Calculated properties

Formula	Case	Functional	¹⁷O Fermi contact term [MHz]	Uniaxial hyperfine constant b of the oxygen-17 nucleus (A∥ = a + 2b) [MHz]	¹⁷O NQCC [MHz]	η_Q	net spin within the atom's Voronoi cell [electrons]	Site-projected net spin of s character (PAW sphere) [electrons]
monoclinic HfO₂	substitutional Ru on the Hf site, charge +1, spin 3/2, about C1 symmetry, nucleus: O with 1 Ru at 1.93 Å and 2 Hf at 2.11 Å, 1.93 Å from the atom with the most spin	HSE06	-3.65	-4.79	-5.02	0.31	0.093	0.002